{"compound": "a-GaZnO (Ga:Zn = 1:1)", "system": "Zn atom (neighbours O at 1.94, 1.94, 1.96 and 2.06 Å; nearest metal Ga at 2.91 Å; 4.58 Å from the defect) at an O vacancy holding one H (charge 0; as H on metal; the missing O was bonded to 1 Ga and 3 Zn; nearest metals Zn at 1.9 Å, Zn at 2.1 Å, Ga at 2.1 Å, Zn at 3.0 Å and Ga at 3.3 Å)", "method": "HSE06 on r2SCAN geometries", "remark": "a learned potential made the glass; the structure isn't a minimum in HSE06; it may ionize in a larger cell; this form is never the stable one in HSE06", "s-orbital spin population in the atom's PAW sphere [electrons]": 0.008, "spin-up minus spin-down p occupancy of the atom's PAW sphere [electrons]": 0.001, "local d spin magnetization in the PAW sphere [electrons]": 0.001}
{"compound": "amorphous phase of In-Ga-Zn-O with 1:3:6 cation stoichiometry", "system": "In atom (neighbours O at 2.04, 2.08, 2.17, 2.20 and 2.25 Å; nearest metal Ga at 3.11 Å; 2.75 Å from the defect) at an O vacancy holding one H (charge 0; as H on metal; the missing O was bonded to 1 In, 2 Ga and 1 Zn; nearest metals Zn at 1.7 Å, Ga at 1.9 Å, Ga at 2.3 Å, In at 2.7 Å and Ga at 3.2 Å)", "method": "HSE06 on r2SCAN geometries", "remark": "a learned potential made the glass; it may ionize in a larger cell; this form is never the stable one in HSE06", "s-orbital spin population in the atom's PAW sphere [electrons]": 0.007, "spin-up minus spin-down p occupancy of the atom's PAW sphere [electrons]": 0.001, "local d spin magnetization in the PAW sphere [electrons]": 0.000}
{"compound": "amorphous form of InGaZnO4", "system": "In atom (neighbours O at 2.07, 2.12, 2.13, 2.16 and 2.18 Å; nearest metal Zn at 3.19 Å; 4.91 Å from the defect) at an O vacancy holding one H (charge 0; as H on metal; the missing O was bonded to 2 In and 1 Zn; nearest metals In at 2.0 Å, In at 2.0 Å, Zn at 2.2 Å, Ga at 2.9 Å and Ga at 3.0 Å)", "method": "HSE06 on r2SCAN geometries", "remark": "a learned potential made the glass; it may ionize in a larger cell; this form is never the stable one in HSE06", "s-orbital spin population in the atom's PAW sphere [electrons]": 0.002, "spin-up minus spin-down p occupancy of the atom's PAW sphere [electrons]": 0.001, "local d spin magnetization in the PAW sphere [electrons]": 0.000}
{"compound": "amorphous phase of In-Ga-Zn-O with 1:4:1 cation stoichiometry", "system": "Ga atom (neighbours O at 1.92, 1.96, 1.98 and 2.01 Å; nearest metal Ga at 2.91 Å; 2.07 Å from the defect) with the most spin in its sphere at an O vacancy holding one H (charge 0; as H on metal; the missing O was bonded to 2 Ga; nearest metals Ga at 1.7 Å, Ga at 2.1 Å, Ga at 2.7 Å, Zn at 2.8 Å and Zn at 3.1 Å)", "method": "r²SCAN", "remark": "a learned potential made the glass; it may ionize in a larger cell; this form is never the stable one in HSE06", "s-orbital spin population in the atom's PAW sphere [electrons]": 0.077, "spin-up minus spin-down p occupancy of the atom's PAW sphere [electrons]": 0.074, "local d spin magnetization in the PAW sphere [electrons]": 0.013}